bare Cu(111), reaction [CHO2]* + Ru(tmm)(CO)3 → [CHO2]Ru(tmm)(CO)2* + CO (Ru(tmm)(CO)3 = tricarbonyl(trimethylenemethane)ruthenium) at a full inhibitor layer of HCOOH (bound by HCOOH → CHO2* + ½ H2; 6.7 per nm²), 1.48 nm² cell, gas at 10 Pa; transition-state theory on rev-vdW-DF2//r2SCAN+rVV10 (remark: not checked against measurements; an unconfirmed saddle; with estimated vibrations); Arrhenius activation energy of the reaction from the adsorbed state (250 °C): 1.68 eV; log10 of the rate constant of the reaction from the adsorbed state in s⁻¹ (250 °C): -3.6; log10 of the reverse rate constant in s⁻¹ (250 °C): 7.0; log10 of the reaction probability per collision (250 °C): -18.1
AlN(0001), with NH2 on three in four of the top Al atoms and NH3 on the rest, carrying the product of N-H* + Ru(cymene)(chd) → N-Ru(cymene)(chd·H)*, reaction Ru(cymene)(chd·H)* + H2 → Ru(chd·H)(H2)* + cymene (with the co-reactant's H-H bond parted), 1.00 nm² periodic slab model; optB88-vdW//r2SCAN+rVV10 (remark: not checked against measurements; a lower path may exist; crowded by its periodic images; the ligand could probably leave far faster unaided; the polar slab has an unscreened field; the precursor's own reaction is doubtful; the reference surface relaxed to a lower form); transition-state energy (relative to the separated reactants): 0.01 eV
Ru(0001) with 1 ML of H in fcc hollow sites, reaction MoF6 → MoF5* + F*, in-plane cell area 1.01 nm², pressure of the gas 10 Pa; transition-state theory on rev-vdW-DF2//r2SCAN+rVV10 (remark: this method missed its lab check on sticking probabilities; a structure isn't fully relaxed; another reaction may be faster; the saddle may be that of another motion); Arrhenius activation energy of the reaction from the adsorbed state (250 °C): 1.71 eV; log10 of the rate constant of the reaction from the adsorbed state in s⁻¹ (250 °C): -3.2; log10 of the forward rate per site in s⁻¹, ignoring the reverse reaction (250 °C): -10.5
β-Si3N4(0001) with 6.0 OH and 6.0 NH per nm², carrying the product of O-H* + Mo(C6H6)2 → O-Mo(C6H6)(C6H6·H)*, reaction Mo(C6H6)(C6H6·H)* + H2 → MoH(C6H6)* + C6H6·H2, 1.50 nm² periodic slab model; HSE06-D3(BJ)//r2SCAN+rVV10 (remark: not checked against measurements; the slab has a lower form); reaction energy (from the separated reactants to the adsorbed products): 0.36 eV; reaction energy (from the separated reactants to the separated products): 0.62 eV; desorption energy of the gaseous product: 0.26 eV
bare Mo(110), reaction [C4H7O]* + MoF6 → F* + [C4H7O]MoF5* at a full inhibitor layer of butanal (bound by butanal → C4H7O* + ½ H2; 5.9 per nm²), less one molecule per cell,, 1.54 nm² cell; r2SCAN+rVV10 (remark: not checked against measurements); reaction energy (from the separated reactants to the adsorbed products): -1.76 eV
bare a-HfO<sub>2</sub>, reaction Ru(tmm)(CO)3 → Ru(tmm)(CO)2* + CO (Ru(tmm)(CO)3 = tricarbonyl(trimethylenemethane)ruthenium), in-plane cell area 1.19 nm², pressure of the gas 10 Pa; transition-state theory on HSE06-D3(BJ)//r2SCAN+rVV10 (remark: r2SCAN+rVV10 missed its lab check on sticking probabilities; one patch of a glass that a learned potential made; the adsorbed molecule has a nearly broken bond); Arrhenius activation energy of the reaction from the adsorbed state (250 °C): 1.47 eV; log10 of the rate constant of the reaction from the adsorbed state in s⁻¹ (250 °C): -0.4
amorphous Al<sub>2</sub>O<sub>3</sub> with 7.2 OH per 100 Å² of surface, reaction MoCl5 → MoCl4* + Cl* at a full inhibitor layer of pinacolborane (bound by HBpin + H* → BC6H12O2* + H2; 2.7 per nm²), less one molecule per cell,, in-plane cell area 1.11 nm², pressure of the gas 10 Pa; transition-state theory on HSE06-D3(BJ)//r2SCAN+rVV10 (remark: not checked against measurements; from a constrained structure, not a true saddle; one patch of a glass that a learned potential made; the slab has a lower form; with estimated vibrations); log10 of the rate constant of the reaction from the adsorbed state in s⁻¹ (400 °C): 6.1
amorphous SiO<sub>2</sub> with 4.1 OH per 100 Å² of surface, reaction O-H* + Mo(MeCp)(CO)2(NO) → O-Mo(CO)2(NO)* + MeCpH (Mo(MeCp)(CO)2(NO) = dicarbonyl(methylcyclopentadienyl)(nitrosyl)molybdenum) at a full inhibitor layer of bis(dimethylamino)dimethylsilane (bound by SiMe2(NMe2)2 + H* → SiC4H12N* + C2H7N; 2.1 per nm²), less one molecule per cell,, 1.45 nm² periodic slab model; rev-vdW-DF2//r2SCAN+rVV10 (remark: not checked against measurements; one patch of a glass that a learned potential made; the reference layer relaxed to a lower form; the slab has a lower form); reaction energy (from the separated reactants to the adsorbed products): 0.22 eV; reaction energy (from the separated reactants to the separated products): 1.34 eV